monoclinic Ti6CN2O3 (100) surface (C2/m, No. 12), d_slab = 6.4 Å | GGA-PBEsol | work function Φ: 2.47 eV
hexagonal ZrTiB4 (11-20) surface (P6/mmm, No. 191), d_slab = 9.3 Å | r²SCAN+D3(BJ) | work function Φ: 4.21 eV
In6Ga2TeSe7, Si dopant on an In site (SiIn) (site 3 of 6) in a sheet, site fraction 1/12 | HSE (remark: doubtful) | work function Φ: 3.75 eV
tetragonal Sc4TiN5 (110) surface (I4/mmm, No. 139), d_slab = 6.6 Å | optB88-vdW | work function Φ: 2.94 eV
monoclinic Pd4AuIn (100) surface (C2/m, No. 12), d_slab = 4.2 Å | HSE | work function Φ: 4.22 eV
rhombohedral Ta5Mo2 (0001) surface (R-3m, No. 166), d_slab = 6.5 Å | HSE | work function Φ: 3.60 eV
NbW2S4Te2 (Cm), sheet, 1 layer | BEEF-vdW | work function Φ: 5.56 eV
RuZn2Si, (10-10)-oriented slab, thickness ≈ 10 Å, indices referred to the ordered cell, Co substituted for the outermost Ru | GGA-PBEsol | work function Φ: 4.31 eV
orthorhombic MoCo3 (100) surface (Pmmn, No. 59), d_slab = 4.0 Å | r²SCAN (remark: doubtful) | work function Φ: 4.97 eV
tetragonal BaPt4Si4 (100) surface (I4/m, No. 87), d_slab = 8.4 Å | optPBE-vdW | work function Φ: 4.38 eV
TiNb, (110)-oriented slab, film thickness ~10 Å | GGA-PBEsol | work function Φ: 4.75 eV
hexagonal Sc3PtGa5 (10-10) surface (P-62m, No. 189), d_slab = 17.2 Å | HSE | work function Φ: 3.85 eV
tetragonal VPt7 (100) surface (I4/mmm, No. 139), d_slab = 7.8 Å | LDA | work function Φ: 5.47 eV
trigonal Co2AlSi2 (10-10) surface (P-3m1, No. 164), d_slab = 10.1 Å | r²SCAN | work function Φ: 4.77 eV
tetragonal V5Sb4 (110) surface (I4/m, No. 87), d_slab = 20.7 Å | HSE | work function Φ: 4.43 eV
BaSi2 (C2/m), (010) surface, 10.4 Å film | MS1 | work function Φ: 3.19 eV
tetragonal MgSc4Al5 (101) surface (P4/mmm, No. 123), d_slab = 12.5 Å | SOGGA | work function Φ: 3.63 eV
CaAu2Si2, (100) film, about 11 Å thick, with Ag for the outermost Au | OFR2 | work function Φ: 4.20 eV
RuB2, (110)-oriented slab, thickness of about 7 Å, with substitution of the outermost B by Al | GGA-PBEsol | work function Φ: 3.82 eV
tetragonal AuCu3 (100) surface (I4/mmm, No. 139), d_slab = 5.6 Å | GGA-PBEsol | work function Φ: 4.86 eV
Sr2Au2Al (Fdd2), (100) surface, 5.4 Å film | LDA | work function Φ: 2.35 eV
Mo2SSe2Te, Sb substituting for Te in a sheet, 25% Sb | GGA-PBEsol (remark: doubtful) | work function Φ: 5.09 eV
Hf3TiS4Se4, Y dopant on a Hf site (YHf) (site 2 of 3) in a sheet, site fraction 1/9 | r²SCAN (remark: doubtful) | work function Φ: 6.39 eV
orthorhombic TiV3 (001) surface (Cmcm, No. 63), d_slab = 10.5 Å | MVS | work function Φ: 4.69 eV
cubic CaAuAgIn (110) surface (F-43m, No. 216), d_slab = 9.8 Å | optB88-vdW | work function Φ: 3.47 eV
CoNiB (Fdd2), (010) surface, 4.6 Å film | GGA-PBEsol | work function Φ: 5.38 eV
hexagonal Sr6AlSb2 (10-10) surface (P-62m, No. 189), d_slab = 14.9 Å | r²SCAN | work function Φ: 2.63 eV
hexagonal CrN2 (11-20) surface (P-6m2, No. 187), d_slab = 8.0 Å | GGA-PBEsol | work function Φ: 3.49 eV
tetragonal CaZn2GaSi (100) surface (I-4m2, No. 119), d_slab = 8.0 Å | HSEsol | work function Φ: 4.06 eV
tetragonal Hf2CuIn (100) surface (I4/mmm, No. 139), d_slab = 8.8 Å | r²SCAN | work function Φ: 4.12 eV
hexagonal ZrPtSi (10-10) surface (P63mc, No. 186), d_slab = 10.9 Å | GGA-PBEsol (remark: doubtful: the cells may differ in a second way, such as a distortion that only some of them made, so their differences needn't come from the stated change) | work function Φ: 4.69 eV
cubic VIrCuGa (110) surface (F-43m, No. 216), d_slab = 18.9 Å | optB88-vdW | work function Φ: 4.97 eV